r2SCAN meta-GGA run on rhombohedral SiAs3(0001) surface (space group R-3m) finished: ionization potential (IP) = 5.35 eV